[MACE-MPA-0 (machine-learned potential)] LuLiC2O6 [#148], substitutional indium impurity at the lutetium site, 1/4 substitution: substitution energy E_sub = 5.6 eV
[vdW-DF3-opt2] CuGePSe [#160], substitutional arsenic impurity at the selenium site, 1/13 substitution (remark: doubtful: it includes the strain energy of another functional's geometry): substitution energy E_sub = 0.9 eV
[LDA] ZrCoSi [P4/nmm], Al substituting for Si, 1 in 8 (remark: doubtful: it includes the strain energy of another functional's geometry): substitution energy E_sub = 1.4 eV
[r2SCAN+SOC] Sn3Cu4Au [#25], substitutional zinc impurity at the gold site, 1/4 substitution (remark: doubtful: it includes the strain energy of another functional's geometry): substitution energy E_sub = 0.0 eV
[PBEsol] γ-Nb4N3 [I4/mmm], Cd substituting for Nb (5-fold site), 1 in 20: substitution energy E_sub = 3.5 eV
[optB88-vdW] ZrTe5 [#63], substitutional palladium impurity at the zirconium site, 1/6 substitution (remark: doubtful: it includes the strain energy of another functional's geometry): substitution energy E_sub = 3.8 eV
[rev-vdW-DF2] Bi2O2Te [#139], substitutional tin impurity at the bismuth site, 1/10 substitution (remark: doubtful: it includes the strain energy of another functional's geometry): substitution energy E_sub = 0.2 eV
[r2SCAN+D3(BJ)+SOC] In6NPAs4 [#6], substitutional tellurium impurity at the arsenic site (site 2 of 4), 1/8 substitution: substitution energy E_sub = 0.2 eV
[HSE06] MoP [#156], substitutional lead impurity at the molybdenum site, 1/18 substitution: substitution energy E_sub = 6.6 eV
[r2SCAN] H4FeO2Br2 [#12], substitutional chromium impurity at the iron site, 1/5 substitution (remark: doubtful: the run may have ended in a false, metastable or unconverged electronic or spin state): substitution energy E_sub = -0.8 eV
[LDA] NiCaCN [#129], substitutional oxygen impurity at the nitrogen site, 1/8 substitution (remark: doubtful: it includes the strain energy of another functional's geometry): substitution energy E_sub = -1.9 eV
[MACE-MPA-0 (machine-learned potential)] Sc9Mg3O2 [#164], substitutional cadmium impurity at the magnesium site (site 2 of 2), 1/6 substitution: substitution energy E_sub = -0.7 eV
[HSE06] SrIn2P2 [R-3m], As substituting for P, 1 in 14 (remark: doubtful: it includes the strain energy of another functional's geometry): substitution energy E_sub = 0.0 eV
[SevenNet-l3i5 (machine-learned potential)] HfCo2Si2 [#139], substitutional calcium impurity at the hafnium site, 1/5 substitution: substitution energy E_sub = 0.8 eV
[rVV10] epsilon-InSe, substitutional rhodium impurity at the indium site (site 2 of 2), 1/16 substitution (remark: doubtful): substitution energy E_sub = 1.8 eV
[r2SCAN] CuNi9Nb2 [#123], substitutional gold impurity at the copper site, 1/4 substitution: substitution energy E_sub = 0.3 eV
[PBEsol] Au7Ag5 [C2/m], Pt substituting for Ag (next to 5 Ag and 7 Au), 1 in 15: substitution energy E_sub = 0.1 eV
[PBEsol] MgSeO4 [#62], substitutional phosphorus impurity at the oxygen site (site 3 of 3), 1/32 substitution: substitution energy E_sub = 4.9 eV
[N12] Ni2RhHf [#123], substitutional cobalt impurity at the rhodium site, 1/8 substitution (remark: doubtful: it includes the strain energy of another functional's geometry): substitution energy E_sub = 0.8 eV
[rev-vdW-DF2] Hg3SnSe4 [#121], substitutional indium impurity at the mercury site (site 2 of 2), 1/12 substitution (remark: doubtful: it includes the strain energy of another functional's geometry): substitution energy E_sub = -0.3 eV
[r2SCAN+rVV10] AlIr2Y3Mg3 [#157], substitutional palladium impurity at the iridium site, 1/6 substitution (remark: doubtful: it includes the strain energy of another functional's geometry): substitution energy E_sub = -0.2 eV
[r2SCAN+D3(BJ)-ATM+SOC] GaIn3P2Sb2 [#1], substitutional zinc impurity at the gallium site, 1/4 substitution (remark: doubtful: it includes the strain energy of another functional's geometry): substitution energy E_sub = 0.3 eV
[optB88-vdW] AuMgBa [#187], substitutional lanthanum impurity at the barium site, 1/8 substitution (remark: doubtful: it includes the strain energy of another functional's geometry): substitution energy E_sub = 0.3 eV
[PBEsol] NiCoSi4 [#59], substitutional palladium impurity at the cobalt site, 1/4 substitution (remark: doubtful): substitution energy E_sub = 1.1 eV
[HSE06] GeCu2O4 [#70], substitutional tungsten impurity at the germanium site, 1/4 substitution (remark: doubtful: it includes the strain energy of another functional's geometry): substitution energy E_sub = 0.8 eV
[PBEsol] Y2C3N6 [#2], substitutional palladium impurity at the yttrium site, 1/6 substitution (remark: doubtful): substitution energy E_sub = 8.7 eV
[PBEsol] Sn4S3Se2Te3 [Cm], Ga substituting for Sn (next to 3 S, 2 Se and 1 Te), 1 in 8: substitution energy E_sub = 0.1 eV
[PET-OMat-S (machine-learned potential)] Ga2AlAs3 [R3], Cd substituting for Al (site 2 of 2), 1 in 4: substitution energy E_sub = 1.2 eV
[PBEsol] 2H-CuYO2 [#194], substitutional cadmium impurity at the copper site, 1/8 substitution: substitution energy E_sub = 1.3 eV
[PET-OMat-S (machine-learned potential)] Ti2NbSi3C6 [#156], substitutional indium impurity at the titanium site (site 1 of 2), 1/6 substitution: substitution energy E_sub = 2.3 eV
[r2SCAN+SOC] rock-salt PbSe [Fm-3m], Y substituting for Pb, 1 in 16 (remark: doubtful): substitution energy E_sub = -3.4 eV
[PET-OMat-S (machine-learned potential)] AlB2 [P6/mmm], Mo substituting for Al, 1 in 24: substitution energy E_sub = -1.3 eV